DFT results

HSE gives kesterite-type Cu2ZnGeS4 a formation energy per atom of -0.59 eV/atom.
r²SCAN predicts that FeAl2VO6 [R3] has a site magnetic moment (max.) of 3.78 μB, a magnetisation μ0M of 0.38 T and a magnetic energy difference ΔE = E_other − EFM (lowest-energy other order) of -139 meV per magnetic atom.